Ca4Bi6O13 (space group Amm2) | r2SCAN meta-GGA | elastic constant (C11) 137 GPa | elastic constant (C12) 36.2 GPa | elastic constant (C13) 51.0 GPa | elastic constant (C22) 88.5 GPa | elastic constant (C23) 33.1 GPa | elastic constant (C33) 132 GPa
Nb14S5 (niobium sulfide) (space group Pnma) | r2SCAN meta-GGA | highest phonon frequency 410 cm-1 | mean phonon frequency 212 cm-1 | Debye temperature of the mean phonon frequency 407 K | widest phonon gap 0 cm-1 | zero point energy 39.4 meV/atom | isochoric specific heat at 298 K 0.294 J/(g K)
HfRuPtZn intermetallic (space group F-43m) | PBEsol+SOC | highest phonon energy 27 meV
SrMoO3 (strontium molybdenum oxide) (space group P21/m) | r2SCAN+U | mean on site force constant (Sr) 94 N/m | mean on site force constant (Mo) 439 N/m | mean on site force constant (O) 179 N/m